First-principles data

compound & space group & case & functional & remark & result & measured \\
\hline
orthorhombic strontium lead tin oxide (SrPbSn$_{2}$O$_{6}$) & Imm2, orthorhombic & - & HSE06 & - & lattice constant a 5.738 Å; lattice constant b 8.055 Å; lattice constant c 5.786 Å; density 7.803 g/cm³; mean distance to the nearest neighbour 2.151 Å & - \\
half-Heusler BiErPt & - & under biaxial strain of -1% in the (001) plane & HSE06 & - & net magnetic moment 1.00 μB per atom & - \\
tetragonal lanthanum iron silicide (LaFeSi$_{3}$) & I4mm, tetragonal & - & PET-OMat-S (machine-learned potential) & - & formation energy -0.58 eV per atom & - \\
InAl3As2Sb2 & R3m & -1.5% biaxial strain in the (0001) plane & PBEsol & - & volume 26.7 Å³ per atom & - \\
B-Ta2O5 & C2/c & - & HISS & - & calculated band gap 5.51 eV & Ta2O5 (phase not stated): band gap 4.2 eV (300 K) \\
RbNaO & R-3m & - & PBEsol & doubtful: two programs disagree under PBEsol & lattice thermal conductivity along the c axis at 300 K 0.165 W/(m K) & - \\
B3As2Sb & I-4m2 & at 10 GPa & r2SCAN & without LO-TO splitting & highest zone-center phonon frequency 749 cm⁻¹ & - \\
tetragonal AlGaPoS$_{4}$ & I$\bar{4}$, tetragonal & - & r2SCAN+D4 & - & volume 24.0 Å³ per atom & - \\
orthorhombic Au$_{4}$Ba$_{2}$GaIn$_{2}$Zn & C222, orthorhombic & - & LDA & - & density of states within about 0.4 eV of the Fermi level 0.550 states/eV per atom & - \\
tetragonal Ti-Zn-In compound TiZnIn$_{2}$ & P4/mmm, tetragonal & - & r2SCAN & - & density 7.679 g/cm³; mean distance to the nearest neighbour 2.959 Å; lattice constant a 4.236 Å; lattice constant c 4.131 Å; mean distance from the Ti site to its 12 nearest neighbours 2.971 Å & - \\
cubic Ni-Cu-Al compound NiCu$_{2}$Al & F$\bar{4}$3m, cubic & - & vdW-DF-C09 & - & formation energy -0.29 eV per atom & - \\
orthorhombic manganese gallium tin silicide (Mn$_{6}$Ga$_{2}$SnSi$_{3}$) & Cmmm, orthorhombic & - & r2SCAN & doubtful: it relaxed to a cell whose proportions differ from the given one's by over 8% & Poisson's ratio (Hill average) 0.200; longitudinal speed of sound in a polycrystal 4.442 km/s; transverse speed of sound in a polycrystal 2.719 km/s; elastic Debye temperature 373.8 K & - \\
NaAgGa2S2Te2 & C2 & - & PBEsol & - & volume 25.5 Å³ per atom & - \\
rhombohedral La-Rh-Zn compound La$_{2}$Rh$_{3}$Zn & R$\bar{3}$m, rhombohedral & - & r2SCAN & - & volume 18.9 Å³ per atom & - \\
cubic Mg-Y-Fe compound MgYFe$_{4}$ & F$\bar{4}$3m, cubic & - & r2SCAN+rVV10 & - & net magnetic moment 1.53 μB per atom & - \\
ZrAu4Ag & C2/m & - & PBEsol & - & formation energy -0.34 eV per atom & - \\
trigonal C$_{2}$OZr$_{6}$ & P$\bar{3}$1m, trigonal & - & PBEsol & - & formation energy -1.06 eV per atom & - \\
monoclinic Cd$_{6}$S$_{2}$SeTe$_{3}$ & C2, monoclinic & - & LDA & doubtful: it includes the strain energy of another functional's geometry & formation energy -0.39 eV per atom & - \\
tetragonal Ge$_{5}$Si & P$\bar{4}$m2, tetragonal & - & r2SCAN & without LO-TO splitting & highest zone-center phonon frequency 403 cm⁻¹ & - \\
monoclinic Al$_{4}$Ca$_{2}$S$_{7}$Se & Pm, monoclinic & - & r2SCAN & - & static dielectric constant 10.3 & - \\
SnTaSbO6 & C2 & - & HSE06 & - & formation energy -1.94 eV per atom & - \\
monoclinic Ag$_{2}$Br$_{3}$IK$_{6}$ & C2, monoclinic & - & HISS & - & lowest optical phonon at the zone centre (negative if imaginary) 29.51 cm⁻¹ & - \\
chalcopyrite zinc tin diarsenide & - & under biaxial strain of +1% in the (001) plane & optPBE-vdW & without LO-TO splitting & highest zone-center phonon frequency 216 cm⁻¹ & - \\
hexagonal yttrium copper lead sulfide (Y$_{3}$CuPbS$_{7}$) & P6$_{3}$, hexagonal & - & PET-MAD-S 1.6 (machine-learned potential) & without LO-TO splitting & highest zone-center phonon frequency 352 cm⁻¹ & - \\